1. substitutional In on the Hf site in amorphous Hf41Si11N48, site average: RPBE on r2SCAN geometries (remark: not checked against measurements; a learned potential made the glass; other atoms move most in some hops; some hops end in hardly any well; sites were chosen for an easy hop of the host's atom) barrier to jump into a neighbouring Hf vacancy 0.41 eV